DFT results

NaKSb2S4 (C2), tin incorporated on the antimony sublattice
functional: the study of a defect (r²SCAN+rVV10, against HSE06's band edges, with one trapped carrier's self-interaction removed)
dopant formation energy at mid-gap: 0.17 eV

Dy9Pr6H4O15F11 (Amm2), calcium incorporated on the dysprosium sublattice
functional: the study of a defect (r²SCAN, against HSE06's band edges)
dopant formation energy at mid-gap: 0.09 eV

NbLa3O7 (Pnma), calcium incorporated on the lanthanum sublattice
functional: the study of a defect (r²SCAN, against HSE06's band edges)
dopant formation energy at mid-gap: 0.10 eV

chalcopyrite MgSiAs2, lithium incorporated on the magnesium sublattice
functional: the study of a defect (r²SCAN, against HSE06's band edges, with one trapped carrier's self-interaction removed)
dopant formation energy at mid-gap: 0.34 eV

SiS2 (I-42d), boron incorporated on the silicon sublattice
functional: the study of a defect (r²SCAN, against HSE06's band edges, with one trapped carrier's self-interaction removed)
dopant formation energy at mid-gap: 0.59 eV

Bi7As9O24 (P1), germanium incorporated on the arsenic sublattice
functional: the study of a defect (r²SCAN+rVV10, against HSE06's band edges)
dopant formation energy at mid-gap: 1.76 eV

Bi2Sr2O7 (Imma), sodium incorporated on the strontium sublattice
functional: the study of a defect (r²SCAN, against HSE06's band edges)
dopant formation energy at mid-gap: 1.97 eV

rock-salt ZnO (Fm-3m), Li on Zn's site
functional: the study of a defect (r²SCAN, against HSE06's band edges, with one trapped carrier's self-interaction removed)
dopant formation energy at mid-gap: 0.13 eV

Ta2O5 (Pnma), Zr on Ta's site
functional: the study of a defect (r²SCAN, against HSE06's band edges, with one trapped carrier's self-interaction removed)
dopant formation energy at mid-gap: 1.16 eV

GaZnON (Pmn2_1), lithium incorporated on the zinc sublattice
functional: the study of a defect (r²SCAN, against HSE06's band edges, with one trapped carrier's self-interaction removed)
dopant formation energy at mid-gap: 1.75 eV

Dy15H4O15F11 (Cm), Ca on Dy's site
functional: the study of a defect (r²SCAN, against HSE06's band edges)
dopant formation energy at mid-gap: 1.53 eV